Calculated properties

| crystal | symmetry | system | method | remark | result |
|---|---|---|---|---|---|
| wurtzite ZnO | P63mc | Cu on Zn's site next to Na on Zn's site, charge 0, spin 1, about Cs symmetry, nucleus: Zn with 4 O at 1.95 to 2.03 Å, 3.22 Å from the atom with the most spin, mean of 2 alike | PBEsol on HSE06 geometries | - | quadrupole coupling constant of ⁶⁷Zn 11.1 MHz; spin density integrated over the atom's Voronoi cell 0.009 electrons |
| α-quartz silica | P3_221 | Zr atom occupying a Si lattice site neighboring a C atom occupying a Si lattice site, charge +1, spin 1/2, about C1 symmetry, nucleus: Si with 4 O at 1.61 to 1.62 Å, 3.91 Å from the atom with the most spin | DFT-HSE06 | the isotropic part lacks core polarization | smallest-magnitude principal value of the ²⁹Si hyperfine tensor 0.58 MHz; ²⁹Si A-tensor principal component of second-largest magnitude 1.29 MHz; ²⁹Si principal hyperfine coupling constant of largest magnitude 1.37 MHz |
| dissociation of adsorbed RuCl2(CO)3 into RuCl(CO)3* and Cl* on Al-terminated RuAl(100) bearing 1.9 CH3CH(CH2)CH3 per nm² | - | surface cell area 1.07 nm² | RPBE//rev-vdW-DF2 | it may split as it lands; no saddle was found on the path | proposed-path barrier height above the adsorbed initial state 0.25 eV |
| amorphous 3:1:1 indium-gallium-zinc oxide | - | In atom (bonded to 5 O; 3.63 Å from the defect) at interstitial H (charge +1; as a hydroxyl; nearest metals Ga at 2.4 Å, In at 2.6 Å, Ga at 2.6 Å, In at 2.9 Å and In at 2.9 Å) | LAK on r2SCAN geometries | such values missed their lab check, which had only other elements; a learned potential made the glass | C_Q (e²qQ/h) of ¹¹⁵In 145 MHz |
| an O vacancy with added 2 H near the interface of amorphous La2O3 on amorphous SiO2 | - | 6.0 Å into the amorphous SiO2 from interface 1 | HISS | one site in one model; one charge is only metastable; the same calculation in HSE06 missed its lab check | ε(+1/0) − E_VBM, a-La2O3 -0.61 eV |
| the reaction SiCl3CH3* → CH3* + SiCl3* on Si-terminated Mo5Si3(110) | - | - | r2SCAN+rVV10//rev-vdW-DF2 | not checked against measurements | reaction energy E_rxn, non-interacting separate adsorbates -0.60 eV |
| gas-phase ion-pair formation e⁻ + SbMe2(NEtMe) → SbMe(NEtMe)⁺ + CH3⁻ + e⁻ | - | - | ωB97M-V//ωB97X-D3(BJ) | not checked against measurements | thermochemical onset at 0 K 8.74 eV |
| gas-phase ion-pair formation e⁻ + Fe(dmbd)(CO)3 → Fe(CO)3⁻ + dmbd⁺ + e⁻ | - | dmbd: 2,3-dimethylbutadiene | B2GP-PLYP-D3(BJ)//ωB97X-D3(BJ) | not checked against measurements; the double hybrid and the other functionals disagree; a ground state's spin is unsure; spin-contaminated | thermochemical onset at 0 K 10.76 eV |
| initially bare cubic TaN(100) after substitution of 5.2 N per nm², each by 2 O | - | reaction N(surface) + 2 H2O(g) → 2 O(surface) + NH3(g) + 1/2 H2(g), 0.77 nm² surface cell | rev-vdW-DF2//r2SCAN+rVV10 | not checked against measurements; a rebuilt layer, which a real surface needn't reach; the slab may be too thin; the starting surface has a lower form | ΔE_r averaged over coverage from 0 to this value -2.89 eV; mean differential reaction energy over the coverage step from 2.6 per nm² to this coverage -3.32 eV |
| h-BN | P63/mmc | Mg on B's site next to N on B's site, at the measured lattice, charge 0, spin 1/2, about C1 symmetry, nucleus: N with 3 N at 1.31 to 1.41 Å, part of the defect and with the most spin | DD-PBE0 on HSE06 geometries | - | ¹⁴N isotropic hyperfine coupling constant 45.9 MHz; nitrogen-14 anisotropic hyperfine parameter (A∥ − a)/2 29.8 MHz; C_Q(¹⁴N) -5.56 MHz; spin density integrated over the atom's Voronoi cell 0.437 electrons |
| amorphous 1:3:2 indium-gallium-zinc oxide | - | Ga atom (bonded to 4 O; 3.96 Å from the defect) at an O vacancy (charge +2; the missing O was bonded to 1 In and 2 Ga; nearest metals Ga at 2.4 Å, In at 2.5 Å, Ga at 2.5 Å, Zn at 2.9 Å and Zn at 3.3 Å) | DFT-r2SCAN | such values missed their lab check; a learned potential made the glass; the sign means little, as η is near 1 | nuclear quadrupole coupling constant C_Q of ⁷¹Ga -20.0 MHz; EFG asymmetry parameter η 0.96 |
| bare Al(111) substrate | - | ordered monolayer of the carboxylic acid C9H18O2 (R-COOH → RCOO* + ½ H2, R = octyl), 4.15 molecules/nm², 2 per cell | rev-vdW-DF2 | this kind of calculation missed its lab check; such tilts were far too large | mean tilt angle θ of the tails relative to the surface normal 43.5 degrees |
| amorphous 4:1:1 indium-gallium-zinc oxide | - | In atom (bonded to 6 O; 3.91 Å from the defect) at interstitial H (charge -1; as a hydroxyl; nearest metals Ga at 2.5 Å, Ga at 2.5 Å, In at 2.6 Å, In at 2.7 Å and In at 2.8 Å) | LAK on r2SCAN geometries | such values missed their lab check, which had only other elements; a learned potential made the glass; the structure isn't a minimum in HSE06; metals trap two of the electrons, and in HSE06 such forms are almost never as stable as charge +1 | C_Q (e²qQ/h) of ¹¹⁵In -162 MHz |
| ferroelectric orthorhombic hafnium oxide | - | Ti atom occupying a Hf lattice site, charge -1, spin 1/2, about C1 symmetry, nucleus: O with 2 Hf at 2.02 to 2.10 Å and 1 Ti at 2.10 Å, 2.1 Å from the atom with the most spin | PBEsol on HSE06 geometries | the electron may be partly the host's own | isotropic hyperfine interaction with the oxygen-17 nucleus 3.40 MHz; ¹⁷O anisotropic HFCC A_aniso (A∥ = A_iso + 2A_aniso) -1.47 MHz; nuclear quadrupole coupling constant of ¹⁷O 1.32 MHz; spin density integrated over the atom's Voronoi cell 0.010 electrons |
| V_O with H and F added, near the amorphous HfO2/amorphous SiO2 interface | - | depth in a-HfO2 = 1.2 Å, relative to interface 1 | DFT-r2SCAN | one site in one model; not checked against measurements | H + F binding energy vs. free atoms, positive when bound, at fixed charge state +1 7.67 eV; H + F binding energy vs. free atoms, positive when bound, at fixed charge state 0 9.48 eV; E_b relative to isolated H and F atoms, one each (E_b > 0 if bound), E_F at the conduction band minimum of a-HfO2 9.48 eV |
| amorphous HfO2 film on amorphous InGaZn4O7 | - | O atom (bonded to 1 Ga at 1.88 Å, 1 In at 2.13 Å and 1 Hf at 2.15 Å; bonded to the added Hf; 3.3 Å into the amorphous InGaZn4O7 from the interface) at Hf on Zn's site with added H (charge +3; 3.5 Å into the amorphous InGaZn4O7 from the interface) in a stack | HSE06 ΔSCF | atoms' shifts narrowly missed their lab check; one small model of the interface; includes a wider rearrangement of the stack | O 1s core-level shift with respect to the mean binding energy in the interior of a-InGaZn4O7 without the defect 0.47 eV |
| alpha-Al2O3 | R-3c | Zr on Al's site next to Zr on Al's site, charge +1, spin 1/2, about D3 symmetry, nucleus: Al with 6 O at 1.81 to 2.00 Å, 2.93 Å from the atom with the most spin, mean of 6 alike | DFT-HSE06 | the isotropic part lacks core polarization | smallest-magnitude principal value of the ²⁷Al hyperfine tensor 2.50 MHz; aluminum-27 A-tensor principal value ranked second by magnitude 2.67 MHz; largest-magnitude principal value of the ²⁷Al hyperfine tensor 3.78 MHz |
| rhombohedral (R3m) InGaZnO4 in which 4% of the Ga is replaced by Ge ([Ge] = 4.9×10²⁰ cm⁻³) | - | crystal with separate Ga and Zn layers, neutral dopants in a periodic supercell, undoped r2SCAN lattice parameters, without SOC | LAK on r2SCAN geometries | the same calculation in HSE06 missed its lab check | theoretical doped-minus-undoped band gap difference using the host-like band edges -0.037 eV |
| subsurface interstitial S in the ferromagnetic Co(0001) slab | - | most stable subsurface site at depths of 2.15 to 4.3 Å, 2.1 S per nm² | rev-vdW-DF2 | metastable, as a structure with a displaced host atom lies lower | maximum host-atom displacement 0.68 Å; host-lattice strain energy 3.04 eV |
| amorphous Si3N4 model with F and NH, rearranged, after 5.2 HF per square nanometre have adsorbed | - | 1.16 nm² surface cell | rev-vdW-DF2//r2SCAN+rVV10 | a rebuilt layer, which a real surface needn't reach; one patch of a glass that a learned potential made | ΔE_vac vs. the unmodified surface (referenced to the potential deep in the slab) -1.31 eV |
| electron-impact cracking of Cr(C6H6)(CO)2 gas to Cr(C6H6)(CO)⁺ + CO + 2e⁻ | - | - | ωB97M-V//ωB97X-D3(BJ) | not checked against measurements; a ground state's spin is unsure | thermochemical onset at 0 K 6.40 eV |
| surface reaction H2O(ads) → OH(ads) + H(ads) on Cp-covered Ru(10-15) (1.8 Cp nm⁻²) | - | surface cell area 1.69 nm² | harmonic transition-state theory on RPBE//rev-vdW-DF2 | any barrier to entering the layer is left out | log10(s_r) at 300 °C, with s_r the reactive sticking coefficient without blocking by the layer -6.4 |
| amorphous 3:2:1 indium-gallium-zinc oxide | - | O atom (bonded to 1 In, 2 Ga and 1 Zn at 1.95 to 2.18 Å), sample 3, generated by quenching, no defect introduced | DFT-r2SCAN | such values missed their lab check; a learned potential made the glass | NQCC C_Q for ¹⁷O -3.23 MHz; EFG asymmetry parameter η 0.79 |
| one excess Ir atom in hydrogenated a-Si with 10% H | - | q = -1, E_F = E_g/2 above the VBM, average of the lowest-energy sites of all cells | DD-PBE0 on r2SCAN geometries | not checked against measurements; a learned potential made the glass; the glass settled further in some cells | dissolution energy with respect to a free Ir atom -8.07 eV |
| bilayer of GaSe-type GaInSe2 (Se-In-Ga-Se from the bottom) on GaSe-type GaInSe2 (Se-Ga-In-Se from the bottom) sliding from AbbA BccB to AbbA CaaC stacking | - | stacking listed bottom to top, anions in uppercase | DFT (LDA) | not checked against measurements | C11 component of the monolayer's 2D stiffness tensor 66.6 N/m; C12 component of the monolayer's 2D stiffness tensor 17.5 N/m |
| cubic platinum dialuminide | Fm-3m | free-standing [100] NW (diameter 0.47 nm), 6 atoms per unit cell, composition Al4Pt2, T = 300 K, transport along the wire axis | PBEsol on rescaled r2SCAN geometries | not checked against measurements | ballistic conductance 1.97 G₀; area-specific ballistic conductance G_bal/A 0.879 ×10¹⁵ S/m²; ballistic conductance per unit area relative to bulk 0.953; electrical conductivity normalized to the bulk value for the same constant relaxation time 0.617 |
| rutile tin dioxide | P4_2/mnm | N atom occupying an O lattice site neighboring a N atom occupying an O lattice site, charge 0, spin 1, about C2h symmetry, nucleus: N with 3 Sn at 2.10 to 2.11 Å, part of the defect and with the most spin, mean of 2 alike | DD-PBE0 on HSE06 geometries | - | ¹⁴N isotropic hyperfine coupling constant 15.2 MHz; nitrogen-14 anisotropic hyperfine parameter (A∥ − a)/2 20.8 MHz; C_Q(¹⁴N) 4.36 MHz; spin density integrated over the atom's Voronoi cell 0.937 electrons |
| hydroxylated β-Ga2O3(010) at a terminal OH coverage of 5.8 nm⁻² and a bridging OH coverage of 5.8 nm⁻² | - | N atom (in H3N2; bonded to H and N, and to Ga of the surface; accepting an H bond from O) of the adsorbed product of the step OH* + N2H4 → NHNH2* + H2O, at a coverage of 0.73/nm² | r2SCAN ΔSCF on r2SCAN+rVV10 geometries | its lab check passed, but had no case like this; the product may have lower forms | binding energy E_b of the nitrogen 1s level with respect to the vacuum level of the surface without adsorbates (calibrated to one measured line) 403.65 eV |
| interstitial H near SiO2 on the (0001)/(000-1) faces of 4H-SiC, model 3 | - | 2.3 Å into the 4H-SiC from interface 2, the C face, (000-1), of 4H-SiC against SiO2, bonded to 1 C at charge +1, bonded to 3 Si at charge -1 | DFT-r2SCAN | one site in one model; its depth differs with its charge; the same calculation in HSE06 missed its lab check | effective U for charge state 0 -1.10 eV |
| the first transition state in the aqueous cleavage of the Si-O bond of SiF3-OSi(OH)3 (a cluster model of SiO2) by F⁻ | - | 6 further explicit waters, etchant at 1 mol/L, associative path; at this point: Si-F forms | ωB97M-V/SMD//B3LYP-D4 | - | WBI of the Si–O bond to the leaving group 0.78; IAO charge on the central Si atom 2.10 e; q_IAO(leaving O) -1.02 e; forming-bond Si–F Wiberg index 0.15 |
| GaN | P63mc | Co on Ga's site at the threading edge (a-type) dislocation, Burgers vector 1/3⟨11-20⟩, line along [0001], glide plane (1-100), core structure: 5/7 ring, one defect per 10.4 Å of line | HSE06 on r2SCAN geometries | not checked against measurements | equilibrium charge state q at the dislocation core for E_F = E_VBM + 51% of E_g 1 e; most stable charge state in the bulk with the Fermi level 51% of the way up the gap -1 e; (+1/0) transition level above the bulk valence band maximum for the defect at the dislocation core 1.79 eV; (0/-1) transition level above the bulk valence band maximum for the defect at the dislocation core 2.65 eV; +1/0 charge-state transition energy in the bulk crystal, away from the dislocation, referenced to the bulk valence band edge 0.08 eV; 0/-1 charge-state transition energy in the bulk crystal, away from the dislocation, referenced to the bulk valence band edge 1.48 eV |
| gas-phase dissociative ionization e⁻ + Ti(vinyl)(NMe2)3 → Ti(vinyl)(NMe2)2 + NMe2⁺ (rearranged) + 2 e⁻ | - | - | B2GP-PLYP-D3(BJ)//ωB97X-D3(BJ) | not checked against measurements | thermochemical onset at 0 K 9.44 eV |